formula	space group	system	functional	strain energy [meV per atom]	mean in-plane stress σ_∥ (positive = tensile) [GPa]
HfZrO4	P-4m2	-3% biaxial strain in the (100) plane	GGA-PBEsol	20.45	-10.49